Compound, Space group, System, Method, Remark, Result
orthorhombic Ti4CN, "Cmmm, no. 65", -, r²SCAN, -, lattice constant a 7.030 Å; lattice constant b 7.032 Å; lattice constant c 3.078 Å; density 4.747 g/cm³; mean distance to the nearest neighbour 2.088 Å; mean distance from Ti to its 3 nearest neighbours 2.095 Å
Sn3Si2, R3m, -, GGA-PBEsol, -, volume 28.5 Å³ per atom
rhombohedral CdZn3Se2Te2, "R3m, no. 160", +1.5% strain applied along the [11-20] axis, r²SCAN+D3(BJ), -, volume 26.8 Å³ per atom
tetragonal CaCu2SiTe4, "I-42m, no. 121", -, HSE06, -, computed band gap 1.77 eV
tetragonal Sc-Ni-Al compound Sc2NiAl, "P4/mmm, no. 123", -, HSE06, without LO-TO splitting, highest zone-center phonon frequency 283 cm⁻¹
orthorhombic LiO2Cl, "Cmcm, no. 63", at 1 GPa, r²SCAN+D3(BJ), -, computed smallest direct gap 3.635 eV
TiNbSi, P4/nmm, -, MS2, -, density of states within about 0.2 eV of the Fermi level 0.542 states/eV per atom
trigonal Nb-Ti-Mo compound NbTi4Mo, "P3m1, no. 156", -, GGA-PBEsol, -, lowest optical phonon at the zone centre (negative if imaginary) 73.93 cm⁻¹
tetragonal Sc-Ir-Zn compound Sc3Ir2Zn, "P4/mmm, no. 123", -, GGA-PBEsol, doubtful, density of states within about 0.2 eV of the Fermi level 0.339 states/eV per atom
monoclinic Zr2GaC (zirconium gallium carbide), "C2/m, no. 12", -, GGA-PBEsol, -, volume 16.5 Å³ per atom
tetragonal ZnSiSb2, "I-42d, no. 122", (100) plane strained biaxially by +0.5%, GGA-PBEsol, -, "energy relative to the unstrained cell 0.366 meV/atom; mean in-plane stress, positive in tension 0.431 GPa"
hexagonal YSH, "P-6m2, no. 187", (11-20) plane strained biaxially by +0.8%, DD-r²SCANH, -, computed smallest direct gap 3.304 eV
orthorhombic Ba-Ca-Ag-Sn compound BaCaAg2Sn2, "Imm2, no. 44", "biaxially strained by -2.25% in the (100) plane, cell otherwise fixed", GGA-PBEsol, without LO-TO splitting, highest zone-center phonon frequency 168 cm⁻¹
monoclinic Mg6Ga3Si2Ge, "C2, no. 5", -, PET-OMAD-S (machine-learned potential), -, lowest optical phonon at the zone centre (negative if imaginary) 68.94 cm⁻¹
orthorhombic Sc4As3Se, "Cmmm, no. 65", -, LAK, -, density of states within about 0.2 eV of the Fermi level 0.239 states/eV per atom
orthorhombic Nb-Mo compound Nb5Mo, "Cmmm, no. 65", -, r²SCAN, -, density 8.830 g/cm³; mean distance to the nearest neighbour 2.806 Å; lattice constant a 4.623 Å; lattice constant b 13.96 Å; lattice constant c 3.265 Å; mean distance from Nb to its 12 nearest neighbours 2.979 Å
tetragonal CdSnZn2Te4 (cadmium tin zinc telluride), "I-4, no. 82", -0.75% strain applied along the [001] axis, HSE06, -, "computed smallest direct gap 1.866 eV; energy relative to the unstrained cell 0.114 meV/atom; uniaxial stress, positive in tension -0.139 GPa"
Au2ZnSnSTe3, Cm, -, TASK, -, computed smallest direct gap 0.262 eV
tetragonal Pd-Al compound Pd3Al, "I4/mcm, no. 140", -, LDA, -, density of states within about 0.4 eV of the Fermi level 0.588 states/eV per atom
tetragonal In2GaAl2Sb5 (indium gallium aluminum antimonide), "I-4m2, no. 119", -, optB86b-vdW, doubtful: the gap is so narrow that the bands may be inverted, mean electron effective mass 0.02 electron masses
tetragonal CaCo2SiSb, "I4mm, no. 107", (001) plane strained biaxially by +2.4%, r²SCAN, -, volume 17.4 Å³ per atom
trigonal Sc2O2Te, "P-3m1, no. 164", -, r²SCAN, -, density of states within about 0.2 eV of the Fermi level 0.057 states/eV per atom
tetragonal lanthanum orthotantalate, "I41/a, no. 88", (001) plane strained biaxially by +2.4%, HSE06, -, "computed smallest direct gap 6.399 eV; energy relative to the unstrained cell 12.04 meV/atom; mean in-plane stress, positive in tension 5.405 GPa"
rhombohedral Sn4GeSi3, "R3m, no. 160", -, MS2, -, volume 27.0 Å³ per atom